Calculated properties

When one Ne atom in amorphous Al3O3N is calculated with r2SCAN+rVV10 (remark: not checked against measurements; a learned potential made the glass), the ΔE_sol (free gas → lowest-energy site, negative if exothermic, median over 5 cells) is 0.60 eV and the zero-point-corrected solution energy at the lowest-energy site (gas-phase reference, negative when bound, median over 5 cells) is 0.64 eV. We ran r2SCAN+rVV10 on one H2 molecule in amorphous-phase SnO2 (remark: not checked against measurements; a learned potential made the glass; for the intact gas, which may also react with the glass) and found that its ΔE_sol (free gas → lowest-energy site, negative if exothermic, median over 5 cells) is 0.21 eV and its zero-point-corrected solution energy at the lowest-energy site (gas-phase reference, negative when bound, median over 5 cells) is 0.37 eV. We ran r2SCAN+rVV10 on one triplet O2 molecule in amorphous-phase MgAl2O4 (remark: not checked against measurements; a learned potential made the glass; the search can miss sites where the gas takes an electron or reacts; in some cells the gas is partly an ion, which semilocal DFT favours) and found that its ΔE_sol (free gas → lowest-energy site, negative if exothermic, median over 5 cells) is 0.63 eV and its zero-point-corrected solution energy at the lowest-energy site (gas-phase reference, negative when bound, median over 5 cells) is 0.67 eV. We ran r2SCAN+rVV10 on one N2 molecule in amorphous-phase Ga2O3 (remark: not checked against measurements; a learned potential made the glass) and found that its ΔE_sol (free gas → lowest-energy site, negative if exothermic, median over 5 cells) is 0.87 eV and its zero-point-corrected solution energy at the lowest-energy site (gas-phase reference, negative when bound, median over 5 cells) is 0.93 eV.